Computed values

CsCdN3O6 in R3 by GGA-PBEsol (remark: doubtful) -> m_h* (harmonic average over directions) 1.433 m0
C18H4Cl4As4S4 in P-1, no. 2, +1.5% uniaxial strain parallel to [001] by rVV10 (remark: doubtful) -> m_h* (harmonic average over directions) 2.870 m0
Sc2S2Se in Immm, no. 71, +4.5% [001]/[100] shear strain by WC -> m_h* (harmonic average over directions) 0.335 m0
CH6N4O4 in P2_1/c, no. 14, under an applied pressure of 4 GPa by PBEsol+D3 (remark: doubtful) -> m_h* (harmonic average over directions) 1.843 m0
K3WO4F in P-43m, no. 215 by r²SCAN (remark: doubtful) -> m_h* (harmonic average over directions) 6.437 m0
ordered Hf0.75Ti0.25O2 in P-4m2, no. 115, lattice fixed to that of Hf3ZrO8 by SCAN -> m_h* (harmonic average over directions) 1.518 m0
BiSbSe3 in C2/m by r2SCAN+D3(BJ) -> m_h* (harmonic average over directions) 0.468 m0
Cs2HfBr5I in I4mm, no. 107, +2% (110) biaxial strain, out-of-plane dimension fixed by HLE17 (remark: doubtful) -> m_h* (harmonic average over directions) 1.613 m0
BeCdHgSe3 in P3m1, no. 156, +1% (0001) biaxial strain by GGA-PBEsol (remark: doubtful: the gap is so narrow that the bands may be inverted) -> m_h* (harmonic average over directions) 0.106 m0
RaPb2P2 in P-3m1, no. 164 by r²SCAN -> m_h* (harmonic average over directions) 0.460 m0
Al3N2As in Cmc2_1, no. 36, +0.75% (001) biaxial strain by TM -> m_h* (harmonic average over directions) 0.966 m0, strain energy 1.373 meV per atom, average in-plane stress (tensile positive) 2.275 GPa
C17H22O5S in P1, at 3 GPa by LDA (remark: doubtful) -> m_h* (harmonic average over directions) 3.597 m0